Computed values

Formula  Space group  System  Theory  Remark  Result
HfZrO$_4$ (HZO)  Pc  -1% equibiaxial strain in (001)  DFT-HSE06  -  calculated E$_g$ (direct) 5.885 eV
Ta$_3$Mo$_2$Rh  P4/mmm  -  r2SCAN+SOC  -  cell volume per atom 16.4 A^3/atom
Cd2Be2S3Se  Amm2  at 10 GPa  DFT-r2SCAN  -  cell volume per atom 18.0 A^3/atom
Ti$_4$Rh$_3$Au$_5$  C2/m  -  PET-OMat-S (machine-learned potential)  -  E$_f$ -0.44 eV per atom
Hg3ZnSTe3  R3m  -  mBJ  -  orientationally averaged effective hole mass (harmonic average) 0.223 m₀
GaAsTe$_2$  R$\bar{3}$m  -  AM05  -  E$_f$ -0.07 eV per atom
BaSn$_3$Te$_4$  Pm$\bar{3}$m  -  PET-OMAD-S (machine-learned potential)  -  G$_H$ 18.79 GPa; Hill Young's modulus E$_H$ 48.32 GPa; largest normal-mode wavenumber at the simulation cell's Brillouin-zone center 158.4 1/cm; ν$_{VRH}$ 0.286; aggregate compressional wave velocity V$_P$ 3.215 km s⁻¹; shear sound speed (polycrystalline) 1.761 km s⁻¹
LaTiTaO$_6$  P$\bar{3}$1c  -  GW (G0W0 from r2SCAN)  -  calculated energy gap 5.55 eV
Sr$_2$Cu$_2$MgO$_2$S$_2$  I4/mmm  -  MACE-MPA-0 (machine-learned potential)  -  cell volume per atom 16.2 A^3/atom
CoB (cobalt monoboride)  Pnma  -3% equibiaxial strain in (010)  r2SCAN+rVV10  -  DOS near E$_F$ (about ±0.2 eV) 0.143 states/eV per atom; energy relative to the unstrained structure 24.55 meV atom⁻¹; average in-plane normal stress (+ tensile, − compressive) -18.32 GPa
NaLiSrBr4  Cm  at 1 GPa  DFT-PBEsol  -  cell volume per atom 28.4 A^3/atom
Hg$_2$Zn$_3$S$_2$Te$_3$  R3m  under biaxial strain of +1% in the (10$\bar{1}$0) plane, other dimensions fixed  DFT-r2SCAN  -  energy relative to the unstrained structure 2.021 meV atom⁻¹; average in-plane normal stress (+ tensile, − compressive) 1.163 GPa
TiIr$_3$  P6$_3$/mmc  -  DFT (LDA)  doubtful: it includes the strain energy of another functional's geometry  E$_f$ -0.67 eV per atom
CuAu-ordered GaAlN2  P-4m2  +3.38% shear strain between [100] and [001]  DD-r2SCANH  -  calculated E$_g$ (direct) 4.700 eV
CsRbPdCl4  Pmmm  -  r2SCAN+SOC  -  cell volume per atom 35.2 A^3/atom
Nb2Co2GaBi  I-42d  -  DFT-r2SCAN  -  cell volume per atom 16.9 A^3/atom
BaMg2SeS2  Immm  -  PET-OMat-S+D3(BJ) (machine-learned potential)  -  G$_H$ 30.74 GPa; Hill Young's modulus E$_H$ 77.63 GPa; ν$_{VRH}$ 0.263; aggregate compressional wave velocity V$_P$ 4.980 km s⁻¹; shear sound speed (polycrystalline) 2.826 km s⁻¹; Debye temperature from elastic constants 325.9 K
TaHfInC  P$\bar{3}$m1  at the lattice parameters of TaNbInC  SCAN  -  DOS near E$_F$ (about ±0.2 eV) 0.266 states/eV per atom
IrRh$_5$Ni$_3$  P31m  -  DFT-PBEsol  -  cell volume per atom 12.7 A^3/atom
AuSb  Cmcm  -  DFT-PBEsol  -  a-axis length 5.208 Å; b lattice parameter 7.835 Å; unit cell dimension c 4.757 Å; ρ 10.91 g/cm³; average nearest-neighbor distance 2.769 Å
Zn$_2$BC$_2$  I4/mmm  -  DFT-PBEsol  -  cell volume per atom 10.4 A^3/atom
Mg$_4$IrCuSn$_2$  P$\bar{6}$m2  -  MS-PBEl  -  cell volume per atom 19.4 A^3/atom
Cu3Au-type Ni$_3$In  -  -2.4% uniaxial deformation along [001]  DFT (LDA)  -  DOS near E$_F$ (about ±0.2 eV) 1.172 states/eV per atom; mean magnitude of the group velocity on the Fermi surface 2.131 10⁵ m/s; spin polarization around the Fermi energy -37.72 %; largest atomic spin magnetic moment 0.226 Bohr magnetons
SrAgO$_2$  C2/m  -1.2% uniaxial deformation along [001]  DFT-PBEsol  -  lowest ω$_{opt}$(Γ) (< 0 if imaginary) 61.89 1/cm